Mo2NiOsP2 (P-62m) by r2SCAN → net magnetic moment μ 0.00 μB per atom
MgAuIn (P-62m) by r2SCAN → calculated density 9.20 g/cm³, crystal binding energy relative to isolated atoms 2.93 eV/atom, density of states at the Fermi level 0.30 per eV per atom
LaIBr2 (Cmcm) by r2SCAN+rVV10 → ΔE_f -2.11 eV/atom
Sc2Sb (P4/nmm) by r2SCAN → largest atom-resolved magnetic moment 0.32 Bohr magnetons, μ_0M 0.07 T, unsigned degree of spin polarisation at E_F 11 %, energy of the lowest non-ferromagnetic order relative to the ferromagnetic state 2 meV per magnetic atom
VSiB (Cmcm) by PBE → calculated density 4.92 g/cm³, energy above the convex hull of competing phases 27 meV per atom, crystal binding energy relative to isolated atoms 5.98 eV/atom, density of states at the Fermi level 0.22 per eV per atom
RbKNb2O6 (Cm) by an optimally tuned hybrid with spin-orbit coupling → computed band gap 4.24 eV
HfPd (Cmcm) by PBE → net magnetic moment μ 0.00 μB per atom
Cs2CeGaI6 (Fm-3m) by r2SCAN+U (remark: the magnetic order is undecided) → largest atom-resolved magnetic moment 1.03 Bohr magnetons, μ_0M 0.02 T, energy of the lowest non-ferromagnetic order relative to the ferromagnetic state 0.0 meV per magnetic atom
FeVMoO7 (P2/m) by PBE → ΔE_f -1.86 eV/atom
Li2AuBr3 (C222) by HSE06 → computed lowest direct bandgap 3.21 eV, calculated density 4.45 g/cm³
BaAgSn (P63/mmc) by r2SCAN → largest atom-resolved magnetic moment 0.05 Bohr magnetons, μ_0M 0.03 T, unsigned degree of spin polarisation at E_F 61 %
LuGeCl7 (P-3) by HSEsol → computed lowest direct bandgap 6.02 eV, calculated density 2.61 g/cm³, energy above the convex hull of competing phases 1 meV per atom
Li2RhBi (F-43m) by r2SCAN → ΔE_f -0.40 eV/atom
K2SbBr6 (P21/c) by r2SCAN+rVV10 → V/N 32.3 Å³/atom
VClF2 (Cc) by r2SCAN+U → largest atom-resolved magnetic moment 1.54 Bohr magnetons, μ_0M 0.38 T, energy of the lowest non-ferromagnetic order relative to the ferromagnetic state 9 meV per magnetic atom
B33 TiNi (Cmcm) by r2SCAN → G 45 GPa, Young modulus 124 GPa; vs lab value: TiNi (phase not stated): shear modulus 27 GPa (parent (austenite) phase); TiNi (phase not stated): Young's modulus 82 GPa (shape memory alloy, 49-51 at.% Ni)
Y4Pt3 (I-43d) by PBE → ΔE_f -1.08 eV/atom
Rb2OsSbO6 (Fm-3m) by r2SCAN → ΔE_f -1.39 eV/atom
Ba2NiIrO6 (P63mc) by r2SCAN → computed lowest direct bandgap 0.82 eV
KMg4BiSb2 (R-3m) by HSE06 → computed lowest direct bandgap 0.97 eV
Fe2NiGa (P42/mmc) by PBE → calculated density 8.27 g/cm³, energy above the convex hull of competing phases 69 meV per atom, crystal binding energy relative to isolated atoms 4.44 eV/atom, density of states at the Fermi level 0.69 per eV per atom
AgHgSBr (P4/mmm) by r2SCAN+rVV10 → net magnetic moment μ 0.00 μB per atom
NiClF (P3m1) by r2SCAN+U+rVV10 → V/N 15.3 Å³/atom
Li2Mn3O2F4 (C2) by r2SCAN+U (remark: the magnetic order is undecided) → largest atom-resolved magnetic moment 4.09 Bohr magnetons, μ_0M 0.45 T, energy of the lowest non-ferromagnetic order relative to the ferromagnetic state -110 meV per magnetic atom